First-principles data

r2SCAN+rVV10 run on Ba3 In1 La1 S6 [R-3c, no. 167] finished: magnitude of e²qQ/h at the La site = 70.3 MHz, highest La NQR frequency = 15.1 MHz, principal EFG component Vzz at the In site = -1.81 ×10²¹ V/m², In-site field-gradient asymmetry parameter = 0.00, magnitude of e²qQ/h at the In site = 33.9 MHz, highest In NQR frequency = 5.64 MHz
r2SCAN+rVV10 run on Si1 Te2 [P2_1/c, no. 14] finished: Si 3p orbital occupancy per atom = 2.5, Te 5s orbital occupancy per atom = 1.8, centre of gravity of the occupied Te 5s states with respect to the top of the valence band = -10.71 eV, Te 5p orbital occupancy per atom = 4.2, centre of gravity of the occupied Te 5p states with respect to the top of the valence band = -2.32 eV
r2SCAN+rVV10 run on Br6 Li1 Os1 Rb1 [P312, no. 149] finished: effective mass of electrons = 11.00 m₀
r²SCAN run on Al1 Ir1 Mg1 [P-62m, no. 189] finished: mean Bader atomic volume of magnesium = 5.7 Å3, mean Bader atomic volume of iridium = 36.2 Å3, mean Bader atomic volume of aluminum = 6.8 Å3
r2SCAN+rVV10 run on Br2 Cu1 Se6 [P-1, no. 2] finished: mh* at 24° from [1−10] = 2.6 m₀, hole effective mass mh* at 15° from the (001) normal = 5.2 m₀, mh* at 14° from [110] = 5.3 m₀
r²SCAN run on K3PdH5 [P4/mbm] finished: energy above the hull (EAH) = 0.0 meV per atom, cohesive energy of the solid = 2.38 eV/atom, mass per unit volume = 2.43 g/cm3
r²SCAN run on Cu1 In3 Mg3 Rh2 [P-62m, no. 189] finished: In 5p orbital occupancy per atom = 2.6, mean energy of the filled indium 5p states measured from the Fermi level = -3.28 eV
r2SCAN shifted to the HSE06 gap run on Cd1 O3 S1 [P2_1/c, no. 14] finished: lowest photon energy with direct absorption coefficient α_dir ≥ 1 μm⁻¹ = 5.26 eV, calculated energy difference ΔE (absorption onset minus band gap) = 0.34 eV, lowest photon energy with direct absorption coefficient α_dir ≥ 10 μm⁻¹ = 5.56 eV, direct-transition absorption coefficient α(589 nm) = 0.00 per μm, photovoltaic efficiency limit of a 0.5 μm film from direct optical transitions = 0.0 %
r2SCAN+U run on Ba2 Cu1 F14 Mn2 Zn1 [C2/c, no. 15] finished: magnitude of e²qQ/h at the Cu site = 117 MHz, highest Cu NQR frequency = 59.5 MHz, principal EFG component Vzz at the Zn site = -5.00 ×10²¹ V/m², Zn-site field-gradient asymmetry parameter = 0.72, magnitude of e²qQ/h at the Zn site = 14.7 MHz, highest Zn NQR frequency = 4.08 MHz
HSE run on KPu2Cl6 [P-31m] finished: calculated energy gap = 0.22 eV
HSE run on Cs2Co(SO4)2·6H2O [P2_1/c, no. 14] finished: calculated energy gap = 5.11 eV
HSE run on Fe3 O14 Ra3 Si2 Ta1 [P321, no. 150] finished: size of the largest magnetic moment inside any iron atomic sphere = 3.84 μB, size of the largest magnetic moment inside any oxygen atomic sphere = 0.16 μB
r2SCAN+rVV10 shifted to the HSE06 gap run on Co(NH3)3(CN)3 [R-3, no. 148] finished: lowest photon energy with direct absorption coefficient α_dir ≥ 1 μm⁻¹ = 6.46 eV, calculated energy difference ΔE (absorption onset minus band gap) = 0.50 eV, lowest photon energy with direct absorption coefficient α_dir ≥ 10 μm⁻¹ = 6.75 eV, direct-transition absorption coefficient α(589 nm) = 0.00 per μm, photovoltaic efficiency limit of a 0.5 μm film from direct optical transitions = 0.0 %
HSE run on Na3 Sb2 Sc1 Se6 [C2/m, no. 12] finished: calculated minimum direct band gap = 2.01 eV, calculated Eg^SOC = 1.64 eV, calculated smallest direct gap including spin–orbit coupling (SOC) = 1.94 eV
r²SCAN run on Al5 La1 Ni1 Pt1 [Imm2, no. 44] finished: C11 = 189 GPa, C12 = 77.4 GPa, C13 = 45.3 GPa, C22 = 192 GPa, C23 = 77.0 GPa, C33 = 169 GPa
r2SCAN+SOC run on Cu2 Ge1 S4 Sr1 [Pmn2_1, no. 31] finished: spin splitting of the valence band = 0.00 meV, energy separation of the spin-split conduction bands = 0.00 meV
r²SCAN run on Hf1 N4 Y1 Zr2 [R3m, no. 160] finished: reflectance trough wavelength = 390 nm, reflectance at the dip minimum = 5 %
r2SCAN+rVV10 run on Ag2 Au1 Ge1 Te4 [I-42m, no. 121] finished: resistivity–mean free path product along the worst axis = 32.4 ×10⁻¹⁶ Ω m²
r²SCAN run on Cu3 Mg1 Sn4 Sr2 [P-4m2, no. 115] finished: atomic volume = 23.3 A^3/atom
HSE run on F6 In1 Tl3 [Fm-3m, no. 225] finished: calculated energy gap = 3.66 eV
r2SCAN+SOC run on Ba1 Pd1 Te1 [P-6m2, no. 187] finished: spin splitting of the valence band = 0.00 meV, linear-in-k valence-band spin-splitting parameter = 0.07 eV Å, energy separation of the spin-split conduction bands = 0.00 meV
HSE run on Ce1 Cl8 Ga1 Sn2 [P-1, no. 2] finished: calculated energy gap = 3.84 eV
r2SCAN+U run on Cr1 F5 V1 [C2/c, no. 15] finished: mean Bader atomic volume of chromium = 10.3 Å3, mean Bader atomic volume of vanadium = 7.9 Å3, mean Bader atomic volume of fluorine = 14.6 Å3
r²SCAN run on LaNiRuAs2 [P4/nmm] finished: K0 = 138 GPa